DFT results

Q: What does DFT-HSE06 give for the (11-20) surface of BeHgZn2S4 [R3m] (5.6 Å film)?
A: The mean nearest-neighbour (NN) spacing is 2.223 Å, the vertical distance between the film's topmost and bottommost nuclei is 4.546 Å and the shortest nearest-neighbor distance is 2.015 Å.

Task: estimate the DFT-r2SCAN result for the (010) V3Se4 surface [C2/m] (8.3 Å film) (remark: not the ground state; doubtful).
Answer: electron affinity χ 5.0 eV

Q: What does DFT-r2SCAN give for CrTi2NbN4 [R3m]?
A: The a-axis lattice constant is 3.008 Å and the c is 29.60 Å.

Task: estimate the DFT-HSE06 result for Zr7TaHg8 [I4/mmm] (middle pair) (remark: doubtful: it includes the strain energy of another functional's geometry).
Answer: pairwise interaction energy ΔE_int (positive = repulsive) -0.051 eV

Task: estimate the DFT-r2SCAN result for the neutral O vacancy (V_O) (2-fold site) in zinc metatitanate [P-1] (30-atom cell, from the pure elements) (remark: doubtful: a label or description may not fit the structure that was computed).
Answer: E_form 4.8 eV

Task: estimate the DFT-HSE06 result for the (11-20) ScAgTe2 surface [R3m] (8.4 Å film).
Answer: ionization energy 5.8 eV

Q: What does DFT-PBEsol give for the (11-20) BaZnGe surface [P63/mmc] (6.6 Å film)?
A: The N(E) within ~0.2 eV of E_F is 0.654 states/eV per atom.

Task: estimate the r2SCAN+SOC result for Y6InTe5 [C2/m].
Answer: N(E) within ~0.4 eV of E_F 0.413 states/eV per atom